Computed values

low-density non-crystalline InGaZnO4 (mass density 5.24 g/cm³), O atom (bonded to 2 In and 2 Zn; 3.13 Å from the defect) at interstitial H (charge -1; as H on metal; nearest metals In at 1.8 Å, In at 2.8 Å, Ga at 3.0 Å, Zn at 3.2 Å and In at 3.3 Å) / r2SCAN (remark: such values missed their lab check; a learned potential made the glass; usually not the lowest form at this charge; includes a lasting rearrangement of the glass) / C_Q (e²qQ/h) of ¹⁷O: 5.67 MHz / EFG asymmetry parameter η: 0.23